Computed values

compound & symmetry & theory & net magnetization [μB/atom] \\
\hline
Th₂CoC₂ & I4/mmm & r2SCAN+rVV10 & 0.0 \\
Ti₂Se₅ & P2₁/m & r2SCAN+rVV10 & 0.0 \\
HgAuTe₂ & P2₁/c & r2SCAN+rVV10 & 0.0 \\
Y3Rh2Ge & Immm & r2SCAN & 0.0 \\